[ωB97X-D3(BJ)] gas-phase reaction NH3 + cyclo[OSiH2OSiH2OSiH2] → NH2SiH2OSiH2OSiH2OH, second reactant: a molecular model of a siloxane ring of three Si; surface modeled: silica: q_Hirshfeld(Si) at the reaction site in the product = 0.47 e
[ωB97X-D3(BJ)] insertion SiHCl3(g) + SiCl2(g) → SiHCl2SiCl3(g): q_Hirshfeld(Si) at the reaction site in the product = 0.25 e